Computed values

Within DFT (PBEsol), AuCu₂Sc₃Si₃ (Amm2, #38) is found to have a mean distance from Au to its 12 nearest neighbours of 2.828 Å.
BiAuAg₄ (C2, #5) was studied in DFT (PBE), where its mean distance from Au to its 12 nearest neighbours equals 3.046 Å and its mean distance from Ag to its 12 nearest neighbours equals 3.047 Å.